DFT results

* GeSi$_{2}$N$_{4}$ (I-42d, tetragonal), neutral Si on the Ge site (SiGe), 28-atom supercell, elemental reference states: PBE E$_{f}$ -2.27 eV
* Zr$_{3}$CN$_{2}$ (P2$_{1}$/m, monoclinic): revTPSS (remark: doubtful: it includes the strain energy of another functional's geometry) E$_{form}$ -1.63 eV/atom
* MoTaN$_{2}$ (P-3m1, trigonal), neutral vacant Ta site (VTa), 36-atom supercell, elemental reference states: PET-OMat-S (machine-learned potential) E$_{f}$ 1.82 eV
* AlScO$_{3}$ (Imma, orthorhombic): mBJ directional harmonic mean hole mass ⟨1/m$_{h}$*⟩⁻¹ 1.642 m_0